According to r2SCAN meta-GGA, Lu₂Ti₆O₁₅ (Cmmm) has an ε_∞ (polaron model input) of 5.89.
At the r2SCAN meta-GGA level, rock-salt CaO (Fm-3m) shows an ε_∞ (polaron model input) of 3.52, a total (electronic + ionic) dielectric constant used for polaron modeling of 14.0 and a mode-averaged longitudinal polar-optical phonon energy of 70 meV.
At the perturbation theory for the dielectric response (r2SCAN) level, Be₆BPO₄N₄ (Pmn2₁) shows an ε_∞ (polaron model input) of 3.63.
At the r2SCAN meta-GGA level, cubic double perovskite Sr₂AlTaO₆ shows an ε_∞ (polaron model input) of 4.02, a total (electronic + ionic) dielectric constant used for polaron modeling of 23.3 and a mode-averaged longitudinal polar-optical phonon energy of 75 meV.